Calculated properties

Formula & Case & Method & Remark & Lower bound on the transition state's imaginary frequency [cm-1] \\
\hline
α-cristobalite SiO2(101) surface with 4.9 single silanol groups/nm² & reaction O-AlCl2* + OH → O-AlCl(OH)* + Cl (ligand's substitution by a radical; following O-H* + AlCl3 → O-AlCl2* + HCl; the grafted Al is bonded to one O and one OH of the surface), 1.63 nm² cell & r2SCAN+rVV10 & so low a frequency is only rough & 89 \\